Calculated properties

Within rev-vdW-DF2, CH3N(CH2)CH2CH2N(CH3)CH3 adsorbed on the Al-terminated Ni2Al3(10-11) surface (remark: this method missed its lab check) is found to have an E_form (ref. CH4(g), NH3(g), H2(g)) of 4.01 eV.

Within DFT (PBEsol), a-Ni72Al18N10 (melt-quenched, begun with parallel moments) (remark: a learned potential made the glass) is found to have a mean local moment magnitude of 0.00 μ_B and a maximum atomic magnetic moment magnitude of 0.03 μ_B.

The reaction Si-O + NH3 → Si-NH2 + H-O of one molecule with one Si-O bond in x = 1.5 composition of a-SiOₓ modeled by Si44O66 (at one 1.62 Å bond picked as typical, with the attacked Si bonded to 3 O and 1 Si, and the leaving O to 2 Si at an angle of 150° to the bond) was studied in transition-state theory on r2SCAN+rVV10 (remark: not checked against measurements; the glass is a bond-switching model; no tunnelling or back reaction), where its log₁₀(k0/s⁻¹) at 25 °C, with the zero-point term absorbed into the prefactor k0 equals 11.7, its log10(k/s⁻¹) at 400 °C, with the molecule already next to the bond equals -7.2, its decadic logarithm of the rate in s⁻¹, normalised per bond, with the dissolved molecules in equilibrium with 1 bar of gas at 400 °C equals -9.6, its log₁₀(k0/s⁻¹) at 400 °C, with the zero-point term absorbed into the prefactor k0 equals 10.9, its log10(k/s⁻¹) at 900 °C, with the molecule already next to the bond equals 0.3 and its decadic logarithm of the rate in s⁻¹, normalised per bond, with the dissolved molecules in equilibrium with 1 bar of gas at 900 °C equals -3.4.

polar Pca2₁ Hf0.5Zr0.5O2 with cation-site fractions of 3.12% Zn and 3.12% W (stress-free, one quasi-random Hf15Zr15ZnWO64 cell, uniform polarization reversal with oxygen crossing the cation planes, through Pbcm) was studied in r2SCAN+rVV10 (remark: not checked against measurements), where its polarization switching barrier equals 144.2 meV per formula unit, its energy of the switched state relative to the initial state, with the dopant sites unchanged equals 0.1 meV per formula unit and its ½ΔP on switching, c-axis component equals 68.5 μC/cm2.

Within harmonic transition-state theory on RPBE//rev-vdW-DF2, the reaction Rh(C2H4)2(acac)* → Rh(CH3C(O)CHC(CH2)O)(C2H4)2* + H* on Rh(111) precovered with 7.6 CO per nm² (1.57 nm² cell, acac: acetylacetonate) (remark: any barrier to entering the layer is left out; may be too fast, as any rise to the separated fragments isn't counted) is found to have a log10(reaction probability per collision from the gas) at 300 °C, site blocking by the layer ignored of -35.9.

Ca_Y in rhombohedral yttrium oxide fluoride was studied in r2SCAN with HSE06 band edges + a polaron self-interaction correction (remark: such peaks were too low in GaN; this method missed its lab check on levels), where its Eem (radiative e⁻ capture, initial charge 0) equals 3.79 eV.

An N atom (bonded to 2 C and Hf) of intact adsorbed HfCp(NMe2)3 on bare Si(100) slab with p(2×2) dimer buckling (coverage 0.85 per nm²) was studied in r2SCAN ΔSCF on r2SCAN+rVV10 geometries (remark: not checked against measurements; partly dissociated, with a bond stretched by over 18%), where its N 1s core-level shift (CLS) vs. N bonded to 2 C and Hf in gas-phase CpHf(NMe2)3, averaged over 3 such atoms equals 0.45 eV, its initial-state N 1s binding energy shift vs. N bonded to 2 C and Hf in gas-phase HfCp(NMe2)3, mean of 3 such atoms equals 2.09 eV and its final-state (screening) part of the N 1s shift relative to N bonded to 2 C and Hf in gaseous HfCp(NMe2)3, a mean over 3 such atoms equals -1.64 eV.

The Sr_La–F_O center in hexagonal lanthanum sesquioxide (in its lowest form at each charge) was studied in r2SCAN meta-GGA (remark: the pair may not be bound; its two charges lie on unlike sites or axes; one charge would lose its carrier to a band; not checked against measurements), where its E(2−/0) - E_VBM equals 4.33 eV, its ∂(ε(0/-2) − E_VBM)/∂P equals 8 meV/GPa and its shift per unit pressure of the (0/-2) trap depth measured from the conduction band edge, EC − ET equals -7 meV/GPa.

The Sc_Al–O_N center in wurtzite aluminium nitride (P6_3mc, no. 186) (charge -1, atom: O with 3 Al at 1.77 to 1.95 Å and 1 Sc at 2.08 Å, part of the defect) was studied in PBEsol ΔSCF on r2SCAN geometries (remark: such values missed their lab check), where its ΔEB(O 1s) relative to O_N (q = +1) equals -2.83 eV.

substitutional Mn on the Si site at the Si-terminated CoSi2(111)/Ta-terminated WC-type TaN(0001) coincidence interface (one solute atom per 0.86 nm², matched at 7:12 surface cells, rotated by 10.9°, TaN strained by -2.2% and -2.2%) was studied in DFT (PBEsol) (remark: not checked against measurements; an idealized interface, with no sites tried inside the TaN), where its energy of the solute at its most stable segregation site minus that on a substitutional site in bulk CoSi2 equals -0.06 eV.

An O atom (bonded to 1 Ga and 3 Zn; 3.07 Å from the defect) at an O vacancy (charge +2; the missing O was bonded to 1 Ga and 2 Zn; nearest metals Zn at 2.1 Å, Zn at 2.1 Å, Ga at 2.5 Å, Zn at 2.9 Å and Zn at 3.3 Å) in amorphous oxide of Ga and Zn in the atomic ratio 1:2 was studied in r2SCAN meta-GGA (remark: not checked against measurements; a learned potential made the glass; includes a lasting rearrangement of the glass; without the cell's charged background, about 0.2 eV higher per unit of positive charge; with the core hole its sign may differ), where its initial-state chemical shift of the O 1s binding energy from its mean in the defect-free film equals 0.86 eV and its O 1s binding energy shift in the initial-state approximation, relative to the same atom without the defect equals 0.23 eV.

Within r2SCAN meta-GGA, a Zn atom (bonded to 4 O; 2.87 Å from the defect) at interstitial H (charge -1; as H on metal; nearest metals Ga at 1.7 Å, In at 2.2 Å, Ga at 2.8 Å, Zn at 2.9 Å and In at 3.0 Å) in amorphous In-Ga-Zn oxide (In:Ga:Zn = 2:3:1) (remark: not checked against measurements; a learned potential made the glass; usually not the lowest form at this charge; includes a lasting rearrangement of the glass; without the cell's charged background, about 0.2 eV higher per unit of positive charge; with the core hole its sign may differ) is found to have an initial-state chemical shift of the Zn 1s binding energy from its mean in the defect-free film of -0.43 eV and a Zn 1s binding energy shift in the initial-state approximation, relative to the same atom without the defect of 0.00 eV.

Within r2SCAN meta-GGA, a periodically ordered alloy containing 1 Be_Ge per 16 Ge lattice sites in germanium (Fd-3m, no. 227) (neutral Ge15Be cell of symmetry R3m, in tension along [111], other stresses relaxed) is found to have a lateral strain normal to both the tensile axis and [1-10] at 1% elongation of -0.1 %, a lateral strain normal to both the tensile axis and [1-10] at 2.5% elongation of -0.4 %, a lateral strain normal to both the tensile axis and [1-10] at 5% elongation of -1.0 %, a lateral strain normal to both the tensile axis and [1-10] at 7.5% elongation of -1.5 %, a lateral strain normal to both the tensile axis and [1-10] at 10% elongation of -1.8 % and a lateral strain normal to both the tensile axis and [1-10] at 12.5% elongation of -2.0 %.

Within ωB97X-D3(BJ), the prereaction complex for gas-phase formation of Hf(CH3S)I3 and HI from HfI4 and CH3SH by protonolysis (singlet) is found to have an interatomic distance R(Hf-I) for the bond cleaved during the reaction of 2.68 Å, a Mayer bond order of the Hf–I bond broken in the reaction of 1.13, an interatomic distance R(H-S) for the bond cleaved during the reaction of 1.34 Å, a Mayer bond order of the H–S bond broken in the reaction of 0.94, a Hf–S distance (bond formed in the reaction) of 2.74 Å and a Hf-S MBO (bond formed on reaction) of 0.47.

Within RPBE, Sn replacing W at the (112)[1-10] STGB in C11b WSi2 (one solute atom per 0.82 nm²) (remark: not checked against measurements) is found to have a Rice-Wang ΔW_sep per solute, no solute migration to a better surface site after cleavage (< 0 embrittling) of -2.89 eV.

Within DFT-LDA, wurtzite GaN with P on 2.08% of the anion sites (stress-free, Ga48PN47 cell) (remark: not checked against measurements) is found to have a clamped static relative permittivity perpendicular to the c axis of 9.90 and a low-frequency dielectric constant for E ∥ c, clamped cell of 10.92.